compound & space group & method & ΔEf [eV/atom] \\
\hline
ordered Hf0.25Zr0.75N & P-6m2, no. 187 & DFT-LDA & -2.15 \\
Al3BN2P2 & P-4m2, no. 115 & r²SCAN & -0.91 \\
Heusler ZrCu2Al & Fm-3m, no. 225 & WC & -0.39 \\
Al2NP & R-3m, no. 166 & r²SCAN & -0.51 \\
AlTiC2 & R-3m, no. 166 & PET-OMat-S (machine-learned potential) & -0.11 \\
ordered AuAl0.75Ga1.25 & P-43m, no. 215 & PET-OMAD-S (machine-learned potential) & -0.31 \\
ordered Hf0.25Zr0.75C & P4/mmm, no. 123 & GGA-PBEsol & -0.95 \\
ordered Ti3Al0.5In0.5C & Fm-3m, no. 225 & GGA-PBEsol & -0.64 \\
C15 CaPt2 & Fd-3m, no. 227 & GGA-PBE & -0.94 \\
TaTiSi & P3m1 & PET-OMAD-S (machine-learned potential) & -0.16 \\
HfWN2 & P-6m2, no. 187 & DFT-LDA & -1.57 \\
AgIn & P3m1, no. 156 & GGA-PBEsol & 0.05 \\